DFT-PBEsol predicts that perovskite-phase BaTiO3 with Ca occupying 3 of the Ba sites in 8 formula units (1 SQS cell, stress = 0) (remark: not checked against measurements; the perovskite cell's tilts and polarity may come from its cation order) has a formation energy relative to 0.625 perovskite BaTiO3 + 0.375 perovskite CaTiO3 of 129.6 meV per formula unit.